harmonic transition-state theory on optB88-vdW//rev-vdW-DF2 gives the step in which adsorbed CH₃C(CH)N and adsorbed O react to give adsorbed CH₃C(C)N and adsorbed OH on Mo(321) (remark: the same calculation in rev-vdW-DF2 missed its lab check on barriers) a log10 of the forward rate constant in s⁻¹ (200 °C, per site at unit coverages) of -1.5, a log10 of the forward rate constant in s⁻¹ (300 °C, per site at unit coverages) of 1.0, a log10 of the forward rate constant in s⁻¹ (400 °C, per site at unit coverages) of 2.7 and a log10 of the backward rate constant in s⁻¹ (300 °C, per site at unit coverages) of 5.8.

harmonic transition-state theory on r2SCAN+rVV10//rev-vdW-DF2 predicts that cyclo[C(C(C)(CH$_{2}$))CCC(CH$_{3}$)(O)CHCH]* → cyclo[C(C(C)(CH))CCC(CH$_{3}$)(O)CHCH]* + H* on Ru(10$\bar{1}$1) (remark: the same calculation in rev-vdW-DF2 missed its lab check on barriers) has a log10 of the forward rate constant in s⁻¹ (200 °C) of 6.7, a log10 of the forward rate constant in s⁻¹ (300 °C) of 7.9, a log10 of the forward rate constant in s⁻¹ (400 °C) of 8.7 and a log10 of the backward rate constant in s⁻¹ (300 °C, per site at unit coverages) of 6.6.